Simulation summary

formula & case & functional & remark & result \\
\hline
gas-phase reaction Ru(dmae)3 → Ru(dmae)2 + dmae & dmae: 2-dimethylaminoethoxo & PBE0-D3(BJ) & not checked against measurements; a ground state's spin is unsure & reaction enthalpy for bond cleavage at 298 K 235.9 kJ mol⁻¹; reaction entropy ΔS_r (298 K, 1 bar) 247 J/(mol K) \\
gas-phase reaction Sc(NCO)3 → Sc(NCO)2 + NCO & - & CCSD(T)//PBE0-D3(BJ) & not checked against measurements & reaction enthalpy for bond cleavage at 298 K 520.9 kJ mol⁻¹ \\
gas-phase reaction AlH3(NMe3) → AlH2(NMe3) + H & - & PBE0-D3(BJ) & not checked against measurements & reaction enthalpy for bond cleavage at 298 K 349.4 kJ mol⁻¹; reaction entropy ΔS_r (298 K, 1 bar) 126 J/(mol K) \\
the gas-phase reaction P(OSiMe3)3 → P(OSiMe3)2 + OSiMe3 & - & ωB97M(2)//PBE0-D3(BJ) & not checked against measurements & reaction enthalpy for bond cleavage at 298 K 460.4 kJ mol⁻¹ \\
the gas-phase reaction TeCl(NHtBu) → TeCl + NHtBu & - & PBE0-D3(BJ) & not checked against measurements; spin-orbit coupling is treated only roughly & reaction enthalpy for bond cleavage at 298 K 216.9 kJ mol⁻¹; reaction entropy ΔS_r (298 K, 1 bar) 167 J/(mol K) \\
the gas-phase reaction HfH(OMe)3 → HfH(OMe)2 + OMe & - & ωB97M(2)//PBE0-D3(BJ) & not checked against measurements & reaction enthalpy for bond cleavage at 298 K 521.5 kJ mol⁻¹ \\
gas-phase reaction Sc(NEtMe)3 → Sc(NEtMe)2 + NEtMe & - & CCSD(T)//PBE0-D3(BJ) & not checked against measurements & reaction enthalpy for bond cleavage at 298 K 380.5 kJ mol⁻¹ \\
gas-phase reaction Ti(NMe2)(OH)3 → Ti(OH)3 + NMe2 & - & ωB97M-V//PBE0-D3(BJ) & not checked against measurements; unsure, as CCSD(T) disagrees & reaction enthalpy for bond cleavage at 298 K 277.7 kJ mol⁻¹; ΔG_r at 298 K and 1 bar 225 kJ mol⁻¹; ΔG_r at 500 K and 1 bar 188 kJ mol⁻¹; ΔG_r at 700 K and 1 bar 152 kJ mol⁻¹ \\